Calculated properties

Formula & System & Functional & Remark & Et − Ev (+1/0), a-InGaZnO4 [eV] \\
\hline
V_O with NH added, near the amorphous SiO2/amorphous InGaZnO4 interface & 3.3 Å deep in a-InGaZnO4, measured from interface 1 & HSE06 hybrid DFT & one site in one model; a metastable level; the glass itself may hold the carrier; this method missed its lab check & 0.95 \\